| Compound | System | Theory | Remark | W-F bond length (min) [Å] | Longest W–F bond length [Å] | Bond length between adsorbate W and surface S [Å] | Height z (z = 0 at the top heavy atom of the adsorbate-free surface) [Å] |
|---|---|---|---|---|---|---|---|
| zinc-blende ZnS(110) with one H2S per top-layer Zn, one third dissociated to SH + H | W atom (in F5W; bonded to 5 F, and to S of the surface) of the adsorbed product of the step S-H* + WF6 → S-WF5* + HF, adsorbed at an areal density of 0.82/nm² | r2SCAN+rVV10 | the surface is metastable, as it has a lower form; the product may have lower forms | 1.85 | 1.89 | 2.26 | 1.7 |